Simulation summary

a free-standing (11-20) film of 10 cation layers cut from wurtzite (P63mc) AlN (with 4 H2O taken up on each face per 27 Å² cell) was studied in r2SCAN+rVV10 (remark: not checked against measurements), where its mean bond length of NH2 bound to 2 cations (at the surface) equals 1.91 Å, its mean Bader charge of NH2 bound to 2 cations (at the surface) equals -0.81 e, its mean Bader charge of NH3 bound to no cations (at the surface) equals 0.04 e, its mean bond length of O bound to 2 cations (at the surface) equals 1.73 Å and its mean Bader charge of O bound to 2 cations (at the surface) equals -1.63 e.